Simulation summary

We ran rev-vdW-DF2 on SiH3N(C(CH3)(NCH(CH3)2))(CH(CH3)2) adsorbed on Ni/Si-terminated NiSi(111) (remark: this method missed its lab check) and found that its Ead (negative = bound) is -1.36 eV and its formation energy (gas-phase reference states: CH₄, NH₃, SiH₄, H₂) is 5.12 eV.